{"formula": "MgO:Be (rock salt, 4 Be_Mg in 16 f.u.)", "case": "one quasi-random cell, (001) film clamped to the lattice of TiN, space group P1, pseudocubic axes a ≤ b", "xc": "PBEsol", "remark": "the same calculation in r2SCAN+rVV10 missed its lab check; r2SCAN+rVV10 missed a lab check of how strain shifts anatase's soft mode", "soft-mode frequency (E ∥ a) [cm^-1]": 414, "frequency of the b-polarised soft phonon [cm^-1]": 380, "wavenumber of the soft transverse optical phonon polarised along c [cm^-1]": 379, "soft-mode dielectric strength normalised to the sum over all polar phonons (E ∥ a)": 0.10, "soft-mode fraction of the ionic dielectric constant along b": 0.07, "soft-mode dielectric strength normalised to the sum over all polar phonons (E ∥ c)": 0.07}
{"formula": "perovskite-phase SrTiO3 with Ba occupying 4 of the Sr sites in 8 formula units", "case": "one quasi-random cell, stress-free, space group Cc, pseudocubic axes a ≤ b ≤ c", "xc": "r²SCAN+rVV10", "remark": "this method missed its lab check; the cell is polar, so this may be a frozen ferroelectric's response; omits the quantum motion that keeps real SrTiO3 non-polar", "soft-mode frequency (E ∥ a) [cm^-1]": 137, "frequency of the b-polarised soft phonon [cm^-1]": 137, "wavenumber of the soft transverse optical phonon polarised along c [cm^-1]": 145, "soft-mode dielectric strength normalised to the sum over all polar phonons (E ∥ a)": 0.37, "soft-mode fraction of the ionic dielectric constant along b": 0.37, "soft-mode dielectric strength normalised to the sum over all polar phonons (E ∥ c)": 0.37}
{"formula": "perovskite-phase SrTiO3 with Hf occupying 1 of the Ti sites in 4 formula units", "case": "(001) film clamped to the lattice of LaNiO3, space group P4, pseudocubic axes a ≤ b", "xc": "LDA", "remark": "the same calculation in r2SCAN+rVV10 missed its lab check; for one orientation of the dopants; the cell is polar, so this may be a frozen ferroelectric's response; r2SCAN+rVV10 missed a lab check of how strain shifts anatase's soft mode; omits the quantum motion that keeps real SrTiO3 non-polar", "soft-mode frequency (E ∥ a) [cm^-1]": 208, "frequency of the b-polarised soft phonon [cm^-1]": 208, "wavenumber of the soft transverse optical phonon polarised along c [cm^-1]": 131, "soft-mode dielectric strength normalised to the sum over all polar phonons (E ∥ a)": 0.60, "soft-mode fraction of the ionic dielectric constant along b": 0.60, "soft-mode dielectric strength normalised to the sum over all polar phonons (E ∥ c)": 0.27}
{"formula": "rutile TiO2 with 1 Bi for Ti and 1 interstitial H in 8 formula units", "case": "lowest arrangement found, stress-free, space group P1, the ideal rutile cell's axes a ≤ b", "xc": "LDA", "remark": "the same calculation in r2SCAN+rVV10 missed its lab check; the cell is polar, so this may be a frozen ferroelectric's response; undoped rutile TiO2 comes out much too soft", "soft-mode frequency (E ∥ a) [cm^-1]": 204, "frequency of the b-polarised soft phonon [cm^-1]": 123, "wavenumber of the soft transverse optical phonon polarised along c [cm^-1]": 107, "soft-mode dielectric strength normalised to the sum over all polar phonons (E ∥ a)": 0.37, "soft-mode fraction of the ionic dielectric constant along b": 0.10, "soft-mode dielectric strength normalised to the sum over all polar phonons (E ∥ c)": 0.23}
{"formula": "rutile TiO2 with 2 Al for Ti and 1 O vacancy in 8 formula units", "case": "lowest arrangement found, (101) film at +2% biaxial strain, space group P1, the ideal rutile cell's axes", "xc": "PBEsol", "remark": "the same calculation in r2SCAN+rVV10 missed its lab check; the cell is polar, so this may be a frozen ferroelectric's response; r2SCAN+rVV10 missed a lab check of how strain shifts anatase's soft mode; undoped rutile TiO2 comes out much too soft", "soft-mode frequency (E ∥ a) [cm^-1]": 272, "frequency of the b-polarised soft phonon [cm^-1]": 244, "wavenumber of the soft transverse optical phonon polarised along c [cm^-1]": 123, "soft-mode dielectric strength normalised to the sum over all polar phonons (E ∥ a)": 0.21, "soft-mode fraction of the ionic dielectric constant along b": 0.19, "soft-mode dielectric strength normalised to the sum over all polar phonons (E ∥ c)": 0.67}
{"formula": "rutile-type TiO2–GeO2 superlattice with (100) interfaces", "case": "3 and 3 cation planes in turn, stress-free, space group P2/m, the ideal rutile cell's axes", "xc": "r²SCAN+rVV10", "remark": "this method missed its lab check; undoped rutile TiO2 comes out much too soft", "soft-mode frequency (E ∥ a) [cm^-1]": 276, "frequency of the b-polarised soft phonon [cm^-1]": 207, "wavenumber of the soft transverse optical phonon polarised along c [cm^-1]": 90, "soft-mode dielectric strength normalised to the sum over all polar phonons (E ∥ a)": 0.82, "soft-mode fraction of the ionic dielectric constant along b": 0.12, "soft-mode dielectric strength normalised to the sum over all polar phonons (E ∥ c)": 0.39}
{"formula": "perovskite SrTiO3:La,Al (1 La_Sr + 1 Al_Ti per 4 f.u.)", "case": "lowest arrangement found, (111) film clamped to the lattice of SrRuO3, space group P1, pseudocubic axes a ≤ b ≤ c", "xc": "PBEsol", "remark": "the same calculation in r2SCAN+rVV10 missed its lab check; functionals disagree on how polar it is; for one orientation of the dopants; the cell is polar, so this may be a frozen ferroelectric's response; r2SCAN+rVV10 missed a lab check of how strain shifts anatase's soft mode; omits the quantum motion that keeps real SrTiO3 non-polar", "soft-mode frequency (E ∥ a) [cm^-1]": 62, "frequency of the b-polarised soft phonon [cm^-1]": 62, "wavenumber of the soft transverse optical phonon polarised along c [cm^-1]": 134, "soft-mode dielectric strength normalised to the sum over all polar phonons (E ∥ a)": 0.16, "soft-mode fraction of the ionic dielectric constant along b": 0.12, "soft-mode dielectric strength normalised to the sum over all polar phonons (E ∥ c)": 0.26}
{"formula": "perovskite BaSnO3", "case": "(001) film at 0% biaxial strain, space group I4/mcm, pseudocubic axes a ≤ b", "xc": "PBEsol", "remark": "the same calculation in r2SCAN+rVV10 missed its lab check; its symmetry isn't settled; r2SCAN+rVV10 missed a lab check of how strain shifts anatase's soft mode", "soft-mode frequency (E ∥ a) [cm^-1]": 126, "frequency of the b-polarised soft phonon [cm^-1]": 124, "wavenumber of the soft transverse optical phonon polarised along c [cm^-1]": 124}
{"formula": "(Ga, Cl) co-doped anatase TiO2 (1 Ga_Ti + 1 Cl_O in 8 f.u.)", "case": "lowest arrangement found, stress-free, space group P1, the ideal anatase cell's axes a ≤ b", "xc": "PBEsol", "remark": "the same calculation in r2SCAN+rVV10 missed its lab check", "soft-mode frequency (E ∥ a) [cm^-1]": 258, "frequency of the b-polarised soft phonon [cm^-1]": 275, "wavenumber of the soft transverse optical phonon polarised along c [cm^-1]": 397, "soft-mode dielectric strength normalised to the sum over all polar phonons (E ∥ a)": 0.14, "soft-mode fraction of the ionic dielectric constant along b": 0.14, "soft-mode dielectric strength normalised to the sum over all polar phonons (E ∥ c)": 0.17}
{"formula": "oxygen-deficient Mg-doped rutile TiO2 (1 Ti-site Mg and 1 O vacancy in 8 f.u.)", "case": "lowest arrangement found, (110) film at +2% biaxial strain, space group P1, the ideal rutile cell's axes a ≤ b", "xc": "PBEsol", "remark": "the same calculation in r2SCAN+rVV10 missed its lab check; for one orientation of the dopants; the cell is polar, so this may be a frozen ferroelectric's response; r2SCAN+rVV10 missed a lab check of how strain shifts anatase's soft mode; undoped rutile TiO2 comes out much too soft", "soft-mode frequency (E ∥ a) [cm^-1]": 112, "frequency of the b-polarised soft phonon [cm^-1]": 177, "wavenumber of the soft transverse optical phonon polarised along c [cm^-1]": 57, "soft-mode dielectric strength normalised to the sum over all polar phonons (E ∥ a)": 0.13, "soft-mode fraction of the ionic dielectric constant along b": 0.14, "soft-mode dielectric strength normalised to the sum over all polar phonons (E ∥ c)": 0.84}
{"formula": "SrTiO3 perovskite", "case": "(001) film at -3% biaxial strain, space group I4cm, pseudocubic axes a ≤ b", "xc": "r²SCAN+rVV10", "remark": "this method missed its lab check; the cell is polar, so this may be a frozen ferroelectric's response; r2SCAN+rVV10 missed a lab check of how strain shifts anatase's soft mode; omits the quantum motion that keeps real SrTiO3 non-polar", "soft-mode frequency (E ∥ a) [cm^-1]": 184, "frequency of the b-polarised soft phonon [cm^-1]": 184, "wavenumber of the soft transverse optical phonon polarised along c [cm^-1]": 154, "soft-mode dielectric strength normalised to the sum over all polar phonons (E ∥ a)": 0.30, "soft-mode fraction of the ionic dielectric constant along b": 0.30, "soft-mode dielectric strength normalised to the sum over all polar phonons (E ∥ c)": 0.33}
{"formula": "Sr3Ti2O7 in the Ruddlesden-Popper structure with lanthanum and sodium dopants on strontium sites (2 La and 2 Na in 2 formula units)", "case": "lowest arrangement found, stress-free, space group Cc, the ideal Ruddlesden-Popper cell's axes a ≤ b", "xc": "r²SCAN+rVV10", "remark": "this method missed its lab check; the cell is polar, so this may be a frozen ferroelectric's response", "soft-mode frequency (E ∥ a) [cm^-1]": 118, "frequency of the b-polarised soft phonon [cm^-1]": 118, "wavenumber of the soft transverse optical phonon polarised along c [cm^-1]": 182, "soft-mode dielectric strength normalised to the sum over all polar phonons (E ∥ a)": 0.14, "soft-mode fraction of the ionic dielectric constant along b": 0.14, "soft-mode dielectric strength normalised to the sum over all polar phonons (E ∥ c)": 0.14}
{"formula": "8-formula-unit anatase TiO2 supercell with 1 Sn substituted for Ti", "case": "(001) film at 0% biaxial strain, space group P-42m, the ideal anatase cell's axes a ≤ b", "xc": "r²SCAN+rVV10", "remark": "this method missed its lab check; r2SCAN+rVV10 missed a lab check of how strain shifts anatase's soft mode", "soft-mode frequency (E ∥ a) [cm^-1]": 127, "frequency of the b-polarised soft phonon [cm^-1]": 127, "wavenumber of the soft transverse optical phonon polarised along c [cm^-1]": 309, "soft-mode dielectric strength normalised to the sum over all polar phonons (E ∥ a)": 0.15, "soft-mode fraction of the ionic dielectric constant along b": 0.15, "soft-mode dielectric strength normalised to the sum over all polar phonons (E ∥ c)": 0.37}
{"formula": "anatase-type TiO2 containing 2 oxygen vacancies and 4 Ti-site Y for every 8 formula units", "case": "lowest arrangement found, stress-free, space group C2/c, the ideal anatase cell's axes a ≤ b", "xc": "r²SCAN+rVV10", "remark": "this method missed its lab check; the anatase cell is probably only metastable; the anatase cell is partly reconstructed", "soft-mode frequency (E ∥ a) [cm^-1]": 319, "frequency of the b-polarised soft phonon [cm^-1]": 124, "wavenumber of the soft transverse optical phonon polarised along c [cm^-1]": 116, "soft-mode dielectric strength normalised to the sum over all polar phonons (E ∥ a)": 0.28, "soft-mode fraction of the ionic dielectric constant along b": 0.25, "soft-mode dielectric strength normalised to the sum over all polar phonons (E ∥ c)": 0.13}
{"formula": "perovskite-type SrTiO3/CaTiO3 superlattice with (111) interfaces", "case": "1 and 3 cation planes in turn, stress-free, space group P21, pseudocubic axes a ≤ b ≤ c", "xc": "r²SCAN+rVV10", "remark": "this method missed its lab check; functionals disagree on how polar it is; the cell is polar, so this may be a frozen ferroelectric's response; omits the quantum motion that keeps real SrTiO3 non-polar", "soft-mode frequency (E ∥ a) [cm^-1]": 76, "frequency of the b-polarised soft phonon [cm^-1]": 82, "wavenumber of the soft transverse optical phonon polarised along c [cm^-1]": 82, "soft-mode dielectric strength normalised to the sum over all polar phonons (E ∥ a)": 0.87, "soft-mode fraction of the ionic dielectric constant along b": 0.55, "soft-mode dielectric strength normalised to the sum over all polar phonons (E ∥ c)": 0.55}
{"formula": "N-doped rutile TiO2 (2 N on O sites and 1 O vacancy per 8 formula units)", "case": "lowest arrangement found, stress-free, space group Imm2, the ideal rutile cell's axes a ≤ b", "xc": "r²SCAN+rVV10", "remark": "this method missed its lab check; undoped rutile TiO2 comes out much too soft", "soft-mode frequency (E ∥ a) [cm^-1]": 121, "frequency of the b-polarised soft phonon [cm^-1]": 121, "wavenumber of the soft transverse optical phonon polarised along c [cm^-1]": 132, "soft-mode dielectric strength normalised to the sum over all polar phonons (E ∥ a)": 0.20, "soft-mode fraction of the ionic dielectric constant along b": 0.20, "soft-mode dielectric strength normalised to the sum over all polar phonons (E ∥ c)": 0.48}
{"formula": "rutile TiO2 with 1 Hf for Ti in 16 formula units", "case": "stress-free, space group Fmmm, the ideal rutile cell's axes a ≤ b", "xc": "LDA", "remark": "the same calculation in r2SCAN+rVV10 missed its lab check; functionals disagree on whether it's polar; undoped rutile TiO2 comes out much too soft", "soft-mode frequency (E ∥ a) [cm^-1]": 54, "frequency of the b-polarised soft phonon [cm^-1]": 54, "wavenumber of the soft transverse optical phonon polarised along c [cm^-1]": 58, "soft-mode dielectric strength normalised to the sum over all polar phonons (E ∥ a)": 0.16, "soft-mode fraction of the ionic dielectric constant along b": 0.16, "soft-mode dielectric strength normalised to the sum over all polar phonons (E ∥ c)": 0.52}
{"formula": "anatase TiO2 with 1 Mg for Ti and 1 interstitial Mg in 8 formula units", "case": "lowest arrangement found, stress-free, space group P1, the ideal anatase cell's axes a ≤ b", "xc": "r²SCAN+rVV10", "remark": "this method missed its lab check; the cell is polar, so this may be a frozen ferroelectric's response", "soft-mode frequency (E ∥ a) [cm^-1]": 144, "frequency of the b-polarised soft phonon [cm^-1]": 196, "wavenumber of the soft transverse optical phonon polarised along c [cm^-1]": 144, "soft-mode dielectric strength normalised to the sum over all polar phonons (E ∥ a)": 0.14, "soft-mode fraction of the ionic dielectric constant along b": 0.25, "soft-mode dielectric strength normalised to the sum over all polar phonons (E ∥ c)": 0.18}
{"formula": "Ti-site co-substituted SrTiO3 perovskite (1 Al + 1 Ta, 4-f.u. cell)", "case": "lowest arrangement found, stress-free, space group P4/m, pseudocubic axes a ≤ b ≤ c", "xc": "PBEsol", "remark": "the same calculation in r2SCAN+rVV10 missed its lab check; omits the quantum motion that keeps real SrTiO3 non-polar", "soft-mode frequency (E ∥ a) [cm^-1]": 98, "frequency of the b-polarised soft phonon [cm^-1]": 98, "wavenumber of the soft transverse optical phonon polarised along c [cm^-1]": 67, "soft-mode dielectric strength normalised to the sum over all polar phonons (E ∥ a)": 0.13, "soft-mode fraction of the ionic dielectric constant along b": 0.13, "soft-mode dielectric strength normalised to the sum over all polar phonons (E ∥ c)": 0.92}
{"formula": "rutile TiO2 with 2 La for Ti and 2 interstitial H in 8 formula units", "case": "lowest arrangement found, stress-free, space group P-1, the ideal rutile cell's axes a ≤ b", "xc": "LDA", "remark": "the same calculation in r2SCAN+rVV10 missed its lab check; the rutile cell is probably only metastable; the rutile cell is partly reconstructed; functionals disagree on whether it's polar; undoped rutile TiO2 comes out much too soft", "soft-mode frequency (E ∥ a) [cm^-1]": 142, "frequency of the b-polarised soft phonon [cm^-1]": 142, "wavenumber of the soft transverse optical phonon polarised along c [cm^-1]": 80, "soft-mode dielectric strength normalised to the sum over all polar phonons (E ∥ a)": 0.26, "soft-mode fraction of the ionic dielectric constant along b": 0.31, "soft-mode dielectric strength normalised to the sum over all polar phonons (E ∥ c)": 0.20}
{"formula": "LaLuO3 perovskite", "case": "(001) film at 0% biaxial strain, space group Pnma, pseudocubic axes a ≤ b", "xc": "r²SCAN+rVV10", "remark": "this method missed its lab check; r2SCAN+rVV10 missed a lab check of how strain shifts anatase's soft mode", "soft-mode frequency (E ∥ a) [cm^-1]": 131, "frequency of the b-polarised soft phonon [cm^-1]": 91, "wavenumber of the soft transverse optical phonon polarised along c [cm^-1]": 131, "soft-mode dielectric strength normalised to the sum over all polar phonons (E ∥ a)": 0.19, "soft-mode fraction of the ionic dielectric constant along b": 0.35, "soft-mode dielectric strength normalised to the sum over all polar phonons (E ∥ c)": 0.20}
{"formula": "MgO:Be (rock salt, 4 Be_Mg in 16 f.u.)", "case": "one quasi-random cell, (111) film at 0% biaxial strain, space group P1, pseudocubic axes a ≤ b ≤ c", "xc": "r²SCAN+rVV10", "remark": "this method missed its lab check; for one orientation of the dopants; r2SCAN+rVV10 missed a lab check of how strain shifts anatase's soft mode", "soft-mode frequency (E ∥ a) [cm^-1]": 393, "frequency of the b-polarised soft phonon [cm^-1]": 393, "wavenumber of the soft transverse optical phonon polarised along c [cm^-1]": 400, "soft-mode dielectric strength normalised to the sum over all polar phonons (E ∥ a)": 0.13, "soft-mode fraction of the ionic dielectric constant along b": 0.09, "soft-mode dielectric strength normalised to the sum over all polar phonons (E ∥ c)": 0.07}
{"formula": "Ti-site co-substituted SrTiO3 perovskite (1 Mg + 2 Nb, 4-f.u. cell)", "case": "lowest arrangement found, stress-free, space group P1, pseudocubic axes a ≤ b ≤ c", "xc": "LDA", "remark": "the same calculation in r2SCAN+rVV10 missed its lab check; functionals disagree on how polar it is; the cell is polar, so this may be a frozen ferroelectric's response; omits the quantum motion that keeps real SrTiO3 non-polar", "soft-mode frequency (E ∥ a) [cm^-1]": 62, "frequency of the b-polarised soft phonon [cm^-1]": 62, "wavenumber of the soft transverse optical phonon polarised along c [cm^-1]": 46, "soft-mode dielectric strength normalised to the sum over all polar phonons (E ∥ a)": 0.26, "soft-mode fraction of the ionic dielectric constant along b": 0.53, "soft-mode dielectric strength normalised to the sum over all polar phonons (E ∥ c)": 0.53}
{"formula": "anatase TiO2 with 2 Al for Ti and 1 O vacancy in 24 formula units", "case": "lowest arrangement found, stress-free, space group P2/m, the ideal anatase cell's axes a ≤ b", "xc": "PBEsol", "remark": "the same calculation in r2SCAN+rVV10 missed its lab check", "soft-mode frequency (E ∥ a) [cm^-1]": 199, "frequency of the b-polarised soft phonon [cm^-1]": 147, "wavenumber of the soft transverse optical phonon polarised along c [cm^-1]": 304, "soft-mode dielectric strength normalised to the sum over all polar phonons (E ∥ a)": 0.13, "soft-mode fraction of the ionic dielectric constant along b": 0.12, "soft-mode dielectric strength normalised to the sum over all polar phonons (E ∥ c)": 0.16}